Calculated properties

PtMn (space group P4/mmm), +3% biaxial strain in the (100) plane, other dimensions held / HSE03 / highest spin moment of any atom: 4.347 Bohr magnetons; vs measured: unstrained PtMn (tetragonal, P4/mmm): ordered moment = 4.3 μB (for Mn, 290 K)
Pt5GaAs (space group P4/mmm), +1.5% shear strain between [100] and [001] / r2SCAN-L / density of states N(E) averaged over approximately E$_{F}$ ± 0.2 eV: 0.163 states/eV per atom
silver(I) selenide (Ag$_{2}$Se) (space group Pn-3m, cubic) / TM / electron effective mass m*: 0.28 m_0; vs measured: Ag2Se (P212121): electron mass = 0.1 m_e (in equilibrium with selenium)
MnCN2 (space group P-6m2) / DFT (PBEsol) / crystallographic density D$_{x}$: 3.599 g cm⁻³ / average nearest-neighbor distance: 1.477 Å / lattice parameter along the a axis: 3.261 Å / unit-cell edge length c: 9.516 Å / avg. NN distance at the Mn site (6 neighbors): 2.201 Å
SnGeSTe (space group Pm, monoclinic), under uniaxial strain of -1.5% in the [010] direction / r2SCAN+rVV10 / volume: 26.5 Å3/atom
CoFe$_{2}$Zr$_{3}$ (space group P4/mmm, tetragonal) / SevenNet-l3i5 (machine-learned potential) / G$_{Hill}$: 32.23 GPa / Hill Young's modulus E$_{H}$: 90.24 GPa / elastic constant C$_{11}$: 209.9 GPa / elastic constant C$_{12}$: 120.3 GPa / elastic constant C$_{13}$: 119.1 GPa / elastic constant C$_{33}$: 214.4 GPa
LiCrSe2 (space group R-3m) / PET-OMat-S (machine-learned potential) / elastic constant C$_{44}$: 27.99 GPa / isotropic Poisson ratio (VRH): 0.228 / aggregate compressional wave velocity V$_{P}$: 4.410 km/s / polycrystalline transverse sound velocity: 2.617 km/s / Debye temperature from elastic constants: 325.6 K
CoIrSc$_{2}$ (space group I4$_{1}$/amd, tetragonal) / PET-OMat-S (machine-learned potential) / volume: 16.1 Å3/atom
C$_{2}$H$_{6}$N$_{4}$Se$_{2}$ (space group P2$_{1}$/c, monoclinic), biaxial ε$_{∥}$ = +1%, (001) plane / rVV10 / electron effective mass m*: 2.87 m_0
YMn2Ga2 (space group I4/mmm) / DFT (LDA) (remark: not the ground state) / density of states N(E) averaged over approximately E$_{F}$ ± 0.2 eV: 0.872 states/eV per atom / DOS spin polarization near E$_{F}$: -2.78 % / highest spin moment of any atom: 2.031 Bohr magnetons / magnetocrystalline anisotropy energy (MAE, easy axis positive): 0.141 meV/atom / uniaxial magnetocrystalline anisotropy constant K$_{u}$ (positive for easy axis): 1.426 MJ/m³ / m$_{L}$ (most magnetic element): 0.027 Bohr magnetons
CsKSe (space group P4/nmm) / SCAN / electron effective mass m*: 0.29 m_0
ZnSr$_{4}$O$_{5}$ (space group I4, tetragonal) / DFT (PBEsol) (remark: doubtful) / orientationally averaged effective hole mass (harmonic average): 1.440 m_0